Simulation summary

Formula; System; Theory; Remark; Result
first transition state in the aqueous cleavage of the Si-C bond of Si(OH)3-CH2F (a cluster model of a low-k film, as made or after a plasma) by water; "3 further explicit waters, in pure water, associative path; at this point: Si-O forms and 2 H transfers"; ωB97M-V/SMD//B3LYP-D4; -; "Si-C Wiberg bond order (bond to the leaving group) 0.70; net atomic charge of the silicon centre from intrinsic atomic orbitals 1.77 e; IAO partial charge of the leaving carbon atom -0.39 e; Wiberg index for the partially formed Si-O bond 0.49"
amorphous In-Zn mixed oxide with a molar In-to-Zn ratio of 1:2; "O atom (bonded to 4 Zn; 3.40 Å from the defect) at an O vacancy holding one H (charge +1; as H on metal; the missing O was bonded to 2 In and 2 Zn; nearest metals Zn at 1.9 Å, In at 2.1 Å, In at 2.2 Å, Zn at 2.7 Å and Zn at 3.4 Å)"; r2SCAN; "not checked against measurements; a learned potential made the glass; includes a lasting rearrangement of the glass; without the cell's charged background, about 0.2 eV higher per unit of positive charge; with the core hole its sign may differ"; "initial-state O 1s binding energy relative to the average for oxygen in the defect-free film -0.23 eV; initial-state ΔBE(O 1s) vs. the same atom without the defect -0.06 eV"